Calculated properties

r²SCAN+rVV10 with HSE06 band edges run on AsGa4Sb3 in I-42m, V_As, growth conditions giving the lowest defect formation energy finished: formation energy ΔE_f with the Fermi level at the center of the bandgap = 2.31 eV
HSE06 hybrid DFT run on δ-tungsten trioxide, Cu_i (remark: further charges may be stable) finished: trap level E_t − E_v (3+/2+) = 0.18 eV, trap depth E_c − E_t (3+/2+) = 2.79 eV, trap level E_t − E_v (2+/+) = 2.22 eV, trap depth E_c − E_t (2+/+) = 0.75 eV
r2SCAN meta-GGA run on Cl5O6Si2Sm3 in C2/m, neutral V_O, under O-rich conditions, 4i site with fractional coordinates 0.05, 0, 0.19 finished: defect formation enthalpy ΔH_f = 5.45 eV
r²SCAN+rVV10 run on RbB5O6(OH)4·2H2O in Aea2 finished: calculated energy band gap = 6.19 eV
HSE06 hybrid DFT run on S4SeZn5 in I-4m2, Se_Zn, 4e Wyckoff site, (x, y, z) = (0, 0, 0.2) finished: trap level E_t − E_v (2+/+) = 0.31 eV, trap depth E_c − E_t (2+/+) = 2.73 eV, trap level E_t − E_v (+/0) = 0.67 eV, trap depth E_c − E_t (+/0) = 2.37 eV, trap level E_t − E_v (0/−) = 2.16 eV, trap depth E_c − E_t (0/−) = 0.89 eV
HSE06 hybrid DFT run on In0.933Bi0.067N in P63mc, random alloy finished: calculated band gap in the presence of spin-orbit coupling = 0.66 eV
r²SCAN+rVV10 with HSE06 band edges run on GeSSe in P2_1/c, Sb_Ge finished: ZPL for capture of a valence-band hole (initial charge state -1) = 1.46 eV, E_rel (h⁺ capture at q = -1) = 0.35 eV, avg. phonon energy (h⁺ capture at q = -1) = 23 meV, HR factor S, lower limit (h⁺ capture, charge state -1) = 15.3, classical activation barrier to radiationless hole capture at a centre of charge -1 = 0.88 eV, E_em (radiative h⁺ capture, initial charge -1) = 1.11 eV
HSE06 hybrid DFT run on Pb0.25Mn0.75S in Fm-3m, randomly mixed alloy finished: calculated energy band gap = 1.77 eV
r²SCAN with HSE06 band edges run on Ag2AlGaO4 in P-3m1, V_O, 2d position (1/3, 2/3, 0.08), host decomposition products as chemical reservoirs (remark: further charges may be stable) finished: formation energy at the VBM for charge state +2 = 0.87 eV, formation energy at the VBM for charge state +1 = 1.90 eV, formation energy at the VBM for charge state 0 = 3.25 eV
r²SCAN+rVV10 with HSE06 band edges run on BaCuScTe2Se in Cmcm, K on Ba's site, in the growth that favours it most finished: formation energy ΔE_f with the Fermi level at the center of the bandgap = -0.10 eV
r2SCAN meta-GGA run on In2Ir2PdSnY3 in Amm2, (011)-oriented surface, YPdIn-terminated, with Sn beneath and, on the other side, In-terminated, with Ir beneath finished: surface energy averaged over both terminations = 1.28 J/m², mean direction-averaged surface stress (tensile positive) = 1.0 N/m
r2SCAN meta-GGA run on La9Al3O2 in P-3m1, (10-11) surface, ending in La6O2 over La3Al3 finished: work function = 2.78 eV
r2SCAN meta-GGA run on Ga3Sc5 in P6_3/mcm, (0001)-oriented surface, Sc3Ga3-terminated, with 2 Sc beneath and, on the other side, terminated by 2 Sc, with Sc3Ga3 beneath finished: surface energy averaged over both terminations = 1.32 J/m², mean direction-averaged surface stress (tensile positive) = -0.1 N/m
r²SCAN+rVV10 run on InS in P63/mmc finished: overall nucleus-to-nucleus thickness of the 2D sheet = 5.15 angstrom, layer strain upon isolation from the bulk = -0.3 %, repeat distance per layer in the bulk = 8.15 angstrom, shortest interlayer contact = 3.76 angstrom
r²SCAN+rVV10 run on MoSe1.943O0.057 in R3m, random alloy finished: mean atomic volume = 20.5 Å^3/atom
HSE06 hybrid DFT run on InGaZnO4 (IGZO) in P2/m, Al_Zn–N_O pair, alloy with ordered site occupancy (remark: Al_Zn–N_O(+5) has rearranged away from the named sites; Al_Zn–N_O(+5) may not be converged; the host may rearrange around Al_Zn–N_O(+5)) finished: total magnetisation (charge state +5) = 1 μ_B